## Co1 H3 Ti1 (Cmcm, orthorhombic)
DFT (r2SCAN) results
average H2 desorption energy for complete release: 0.54 eV per molecule
theoretical gravimetric H2 release capacity: 2.75 %

## Al1 H4 Li1 (Pbcn, orthorhombic)
DFT (r2SCAN) results
average H2 desorption energy for complete release: 0.49 eV per molecule
theoretical gravimetric H2 release capacity: 10.62 %